Computed values

Within AM05, AlB2P2As in I-4m2 (+2% biaxial strain in the (001) plane, other dimensions held) is found to have a calculated band gap E_g of 0.54 eV.

Within HSE12, Ni6Rh3Sc2Y in No. 12 (remark: doubtful: it relaxed to a cell whose proportions differ from the given one's by over 8%) is found to have a total magnetic moment per atom of 0.34 Bohr magnetons per atom.

Within WC, AgMgSr in No. 139 is found to have an atomic volume of 27.5 Å³ per atom.

Within PBEsol, M'-type TaLuO4 (remark: without LO-TO splitting) is found to have a highest optical phonon frequency at Γ of 807 cm^-1.

Within HSE06, AuLuSi in No. 186 is found to have a compression modulus of 111 GPa.

In3HfN4 in No. 221 was studied in LDA, where its atomic volume equals 12.5 Å³ per atom.

Zr2CoIr3In2 in C222 (+1% biaxial strain in the (010) plane) was studied in r²SCAN, where its lowest q = 0 optical phonon frequency ν_opt (minus sign if imaginary) equals 48.41 cm^-1.

TiMgN2 in No. 166 was studied in HSE06, where its a-axis lattice constant equals 2.999 Å, its unit-cell edge length c equals 14.91 Å, its crystallographic density D_x equals 4.297 g/cm³, its mean nearest-neighbour distance equals 2.101 Å and its Ti–neighbour distance averaged over the 6 closest atoms equals 2.069 Å.